Simulation summary

With r²SCAN, we obtain for Al2Cu2AgRh3 (space group Pmmm) ([010] axis strained uniaxially by -0.8%) a longest center-to-vertex distance in the Rh coordination polyhedron of 2.626 Å and an average lateral strain of 0.237 %.
With r²SCAN, we obtain for Rh2Ta (space group Cmmm) (ε_biax = -0.75% in the (100) plane) a longest center-to-vertex distance in the Rh coordination polyhedron of 2.844 Å and an ε⊥ (normal to the (100) plane) of 0.825 %.
With r²SCAN, we obtain for Al3Rh5 (space group Cmmm) (ε_biax = +1% in the (010) plane) a longest center-to-vertex distance in the Rh coordination polyhedron of 3.219 Å and an ε⊥ (normal to the (010) plane) of -0.884 %.